Calculated properties

Calculations on a Ga-on-Al substitution (Ga_Al) in YAlGe (I4/mmm) (1/10 substitution) with r²SCAN yield a substitution energy of 0.15 eV.